Simulation summary

Task: estimate the DFT-PBEsol result for YCrF6 (space group R-3) (-3% biaxial strain in the (0001) plane).
Answer: lowest optical phonon at the zone centre (negative if imaginary) 63.27 cm⁻¹

Task: estimate the DFT (r2SCAN) result for CdCa3O4 (space group #47).
Answer: energy of formation -2.7 eV/atom

Q: What does rVV10 give for SnCd (space group #221) (remark: doubtful: it includes the strain energy of another functional's geometry)?
A: The energy of formation is 0.1 eV/atom.

Task: estimate the hybrid DFT (HSE06) result for chalcopyrite silver gallium disulfide (uniaxial strain ∥ [110]: +2.4%, transverse dimensions constant).
Answer: lowest optical phonon at the zone centre (negative if imaginary) 40.29 cm⁻¹

Task: estimate the DFT (r2SCAN) result for KRbTe (space group #129).
Answer: mean electron mass 0.28 m_e

Q: What does PET-OMAD-S (machine-learned potential) give for PbMgCs2Se4 (space group #121) (with the lattice vectors of Cs2MgPbTe4) (remark: without LO-TO splitting)?
A: The top optical phonon is 239 cm-1.

Task: estimate the DFT-PBEsol result for ordered Ga0.75Al0.25P0.75As0.25 (space group #160).
Answer: computed band gap 1.4 eV

Q: What does hybrid DFT (HSE06) give for VHfN2 (space group #59) (with the lattice vectors of HfTiN2)?
A: The density of states within about 0.2 eV of the Fermi level is 0.285 states/eV per atom.

Task: estimate the hybrid DFT (HSE06) result for Ba4YLu3O10 (space group C2).
Answer: energy of formation -3.2 eV/atom

Task: estimate the DFT (r2SCAN) result for NiYB2 (space group #38).
Answer: volume 14 Å³/atom

Task: estimate the r2SCAN+D3(BJ) result for ordered Mg0.25Cd0.25Zn0.5O (space group #160).
Answer: mean electron mass 0.22 m_e

Q: What does DFT-PBEsol give for RhMoTa2 (space group #123)?
A: The bulk modulus is 251 GPa.

Q: What does HISS give for Cu2SmGe2 (space group #139) (remark: not the ground state)?
A: The net moment is 1.2 μB/atom.

Task: estimate the DFT (r2SCAN) result for Ca2PdAu (space group Fm-3m).
Answer: density of states within about 0.2 eV of the Fermi level 0.462 states/eV per atom, mean Fermi velocity 7.037 10⁵ m/s, Drude plasma energy (mean over directions) 5.692 eV and resistivity times mean free path, ρλ (mean over directions) 12.36 10⁻¹⁶ Ω m²

Task: estimate the DFT-PBEsol result for ZnMg4Ag (space group #65) (remark: doubtful: the cell and its end members may not have kept one structure).
Answer: energy of mixing from AgZn5 and AgMg5 in the P-62m structure -26.46 meV/atom

Q: What does SG4 give for CdPb2S3 (space group #71) (under biaxial strain of +4.5% in the (001) plane)?
A: The lowest optical phonon at the zone centre (negative if imaginary) is -84.93 cm⁻¹.

Task: estimate the DFT-PBEsol result for AgPO3 (silver(I) metaphosphate) (space group #12) (remark: doubtful).
Answer: static permittivity 10

Task: estimate the hybrid DFT (HSE06) result for RuZr2Ge (space group #11).
Answer: volume 19 Å³/atom

Task: estimate the DFT (r2SCAN) result for ordered In0.6Al0.4P0.6As0.4 (space group #44) (with the lattice vectors of In3Ga2P3As2).
Answer: mean distance to the nearest neighbour 2.481 Å and mean distance from the Al site to its 4 nearest neighbours 2.437 Å

Q: What does DFT (r2SCAN) give for RbC (space group P-62m) (on the lattice of CsC)?
A: The static permittivity is 18.

Q: What does DFT (r2SCAN) give for SrMgZn2Ge2 (space group P-3m1)?
A: The lattice constant a is 4.272 Å, the lattice constant c is 7.894 Å, the density is 5.164 g/cm³, the mean distance to the nearest neighbour is 2.682 Å, the shortest distance from Zn to its first shell of neighbours is 2.491 Å and the longest distance from Zn to its first shell of neighbours is 2.491 Å.

Q: What does DFT (r2SCAN) give for AlYF6 (space group #225) (under biaxial strain of +3% in the (001) plane) (remark: without LO-TO splitting)?
A: The top optical phonon is 620 cm-1.

Q: What does DFT-PBEsol give for cassiterite (tin(IV) oxide) (applied [001]–[110] shear of +3.6%)?
A: The energy relative to the unstrained cell is 4.411 meV/atom and the shear stress is 3.225 GPa.

Q: What does MACE-MPA-0 (machine-learned potential) give for MoSi5C6 (space group #156) (remark: without LO-TO splitting)?
A: The top optical phonon is 866 cm-1.

Q: What does r2SCAN0 give for SrGa2O4 (strontium gallate) (space group #11) (with the lattice vectors of SrIn2O4)?
A: The computed smallest direct gap is 4.760 eV.

Q: What does DFT (r2SCAN) give for Fe2Pb2OS2F2 (space group #139) (at 2 gigapascals)?
A: The change in volume is -2.271 %.

Q: What does SevenNet-l3i5 (machine-learned potential) give for ordered TiPtGe0.5Si0.5 (space group #115) (biaxially strained by +2.4% in the (001) plane, cell otherwise fixed)?
A: The energy relative to the unstrained cell is 18.34 meV/atom and the mean in-plane stress, positive in tension is 6.526 GPa.

Task: estimate the DFT-PBEsol result for TiAg2BeSe4 (space group #82) (at 2 gigapascals) (remark: without LO-TO splitting).
Answer: top optical phonon 483 cm-1

Q: What does hybrid DFT (HSE06) give for Mo7Ta (space group #123)?
A: The energy of formation is -0.1 eV/atom.

Task: estimate the DFT (r2SCAN) result for NaAsTe2 (space group #160).
Answer: lattice constant a 4.181 Å, lattice constant c 23.01 Å, density 5.049 g/cm³ and mean distance to the nearest neighbour 3.000 Å

Task: estimate the PET-OMat-S (machine-learned potential) result for Ba2N2Cl (space group #15) (remark: without LO-TO splitting).
Answer: top optical phonon 1287 cm-1

Q: What does GW (G₀W₀@PBEsol) give for AuYTe2 (space group #166)?
A: The computed band gap is 1.5 eV.